DFT results

| formula | space group | theory | density of states within about 0.2 eV of the Fermi level [states/eV per atom] |
|---|---|---|---|
| InY2N | #194 | LDA | 0.605 |